Simulation summary

A (311)-oriented surface of L12 Pt<sub>3</sub>Sn (space group No. 221) (d<sub>slab</sub> = 4.8 Å) was studied in r²SCAN, where its work function equals 5.0 eV.
Within HISS, Rb substituting for K in K2AuBr4 (space group P4/mmm) (1 in 8) is found to have a density of states within about 0.4 eV of the Fermi level of 0.298 states/eV per atom.
Within MACE-MPA-0 (machine-learned potential), a neutral Ba vacancy in AgBa<sub>2</sub>Ga<sub>4</sub>Ge<sub>3</sub> (space group No. 115) (30-atom cell, μ<sub>i</sub> = μ<sub>i</sub>(pure element)) is found to have a defect formation energy of 2.5 eV.
Ag<sub>6</sub>Ca<sub>3</sub>Si<sub>5</sub>Sn (space group No. 42) was studied in r²SCAN, where its volume equals 20 Å³/atom.
N<sub>3</sub>ScW (space group No. 11) was studied in TM, where its computed band gap equals 1.7 eV.
Within rev-vdW-DF2, Ge<sub>4</sub>S<sub>3</sub>Se<sub>4</sub>Te (space group No. 1) is found to have a volume of 27 Å³/atom.
AlHfZr (space group No. 194) was studied in GGA-PBEsol, where its volume equals 20 Å³/atom.
Within HSE, the (11-20) surface of Ba8Sr6Ir (space group R-3) (11.4 Å film) is found to have a computed band gap of 0.0 eV.
Within r²SCAN, BaFeMnP<sub>2</sub> (space group No. 119) is found to have a lattice constant a of 3.896 Å, a lattice constant c of 12.87 Å, a density of 5.271 g/cm³, a mean distance to the nearest neighbour of 2.543 Å and a shortest distance between two atoms of 2.338 Å.
CdO<sub>8</sub>Sn<sub>7</sub> (space group No. 25) was studied in LDA, where its density of states within about 0.4 eV of the Fermi level equals 0.113 states/eV per atom.
Within r²SCAN, Ag<sub>4</sub>Sr<sub>9</sub>YZn<sub>2</sub> (space group No. 8) (dopants on mutually distant sites) is found to have a lattice constant a of 15.70 Å, a lattice constant b of 11.91 Å, a lattice constant c of 11.90 Å and a shortest distance between the two Y atoms of 5.850 Å.
Within LDA, a (001)-oriented surface of monoclinic MoO<sub>4</sub>Zn (d<sub>slab</sub> = 9.7 Å) (remark: doubtful: it includes the strain energy of another functional's geometry) is found to have a surface energy of 1.3 J/m2.
A Li-for-Ge substitution in spinel GeNi<sub>2</sub>O<sub>4</sub> (substitution level 1/4) was studied in r²SCAN, where its lattice constant a equals 8.198 Å, its mean distance from the doped site to its 4 nearest neighbours equals 1.996 Å and its change in volume per atom equals -0.918 %.
Within r²SCAN, the (010) surface of SrAg2GaSn (space group Imm2) (6.7 Å film) is found to have a surface energy of 0.8 J/m2.
Measurements on O4TiZn2 (P4322) find a formation enthalpy of -1649.8 kJ/mol (tetragonal, 298 K). tetragonal O<sub>4</sub>TiZn<sub>2</sub> was studied in GGA-PBEsol, where its energy of formation equals -2.2 eV/atom.
Within HSE12s, RuTa<sub>3</sub> (space group No. 225) is found to have a density of states within about 0.4 eV of the Fermi level of 0.617 states/eV per atom.